First-principles data

MgLaPd2 in R-3m, neutral La vacancy, 64-atom cell by r2SCAN meta-GGA -> DOS within ~0.4 eV of E<sub>F</sub> 0.430 states/eV per atom
Zr<sub>3</sub>W<sub>3</sub>N<sub>4</sub> in C2 by DFT-LDA -> DOS within ~0.4 eV of E<sub>F</sub> 0.465 states/eV per atom
Fe<sub>3</sub>Co<sub>3</sub>PdNi<sub>9</sub> in Pm by r2SCAN meta-GGA -> DOS within ~0.4 eV of E<sub>F</sub> 0.778 states/eV per atom, DOS spin polarization near E<sub>F</sub> -66.43 %, largest local magnetic moment (spin contribution) 3.134 μ_B
CrSeI in Pmmn by r2SCAN meta-GGA -> total magnetic moment per atom 1.00 μ_B/atom